Simulation summary

When triclinic C₆H₁₀N₈O₅ (space group #2) is calculated with DFT-HSE06, the computed E_g (direct) is 4.59 eV and the computed band gap including spin-orbit coupling is 4.51 eV.

We ran DFT-HSE06 on rhombohedral Ir₂Na₃O₆ (space group #148) and found that its computed E_g (direct) is 1.07 eV.

When Sr8P5F (space group I-4) is calculated with DFT-HSE06, the computed E_g (direct) is 1.70 eV and the computed band gap including spin-orbit coupling is 1.69 eV.

We ran r2SCAN+rVV10 on trigonal CsSSeY (space group #164) and found that its computed E_g (direct) is 2.83 eV.

When MgZnPtO4 (space group Imma) is calculated with DFT-HSE06, the computed E_g (direct) is 2.70 eV, the computed band gap including spin-orbit coupling is 2.77 eV and the computed smallest same-k valence-to-conduction gap with SOC is 2.77 eV.

We ran DFT-r2SCAN on cubic AsILi₆O₅ (space group #216) and found that its computed E_g (direct) is 4.44 eV and its computed band gap including spin-orbit coupling is 4.31 eV.

When cubic CeNpRb₂S₆ (space group #225) is calculated with DFT-HSE06, the computed E_g (direct) is 0.80 eV.

We ran DFT-HSE06 on tetragonal Ba₂FFeO₃ (space group #129) and found that its computed E_g (direct) is 3.83 eV.

When hexagonal BiK₂Na₄Sb (space group #187) is calculated with DFT-HSE06, the computed E_g (direct) is 0.46 eV, the computed band gap including spin-orbit coupling is 0.09 eV and the computed smallest same-k valence-to-conduction gap with SOC is 0.09 eV.

We ran DFT-HSE06 on monoclinic C₁₄H₁₀Ag₂N₂O₉ (space group #15) and found that its computed E_g (direct) is 3.36 eV and its computed band gap including spin-orbit coupling is 3.28 eV.

We ran GW (G0W0@r2SCAN) on monoclinic Hf₂S₆Zr (space group #12) and found that its computed E_g (direct) is 2.14 eV, its Z(VBM) is 0.76, its quasi-particle pole strength at the conduction band bottom is 0.77, its computed band gap including spin-orbit coupling is 2.01 eV and its computed smallest same-k valence-to-conduction gap with SOC is 2.13 eV.

When orthorhombic N₂O₃Zr₃ (space group #36) is calculated with GW (G0W0@r2SCAN), the computed E_g (direct) is 4.45 eV, the Z(VBM) is 0.77, the quasi-particle pole strength at the conduction band bottom is 0.79, the computed band gap including spin-orbit coupling is 4.37 eV and the computed smallest same-k valence-to-conduction gap with SOC is 4.45 eV.

When triclinic C₁₂H₁₂N₁₀O₁₀S₂Zn (space group #2) is calculated with DFT-HSE06, the computed E_g (direct) is 5.03 eV and the computed band gap including spin-orbit coupling is 4.98 eV.

We ran DFT-HSE06 on tetragonal GaNaS₂ (space group #122) and found that its computed E_g (direct) is 3.80 eV and its computed band gap including spin-orbit coupling is 3.79 eV.

When GdYCu2O2S2 (space group P4mm) is calculated with DFT-HSE06, the computed E_g (direct) is 2.74 eV.

We ran DFT-HSE06 on trigonal Cl₈CsIn₃ (space group #164) and found that its computed E_g (direct) is 3.71 eV and its computed band gap including spin-orbit coupling is 3.45 eV.